Si: silicon with 1 N and 2 S added, and 4 Si removed, in charge state +1, structure db3e66 was studied in PBEsol, where its E − E_initial equals -1.39 eV.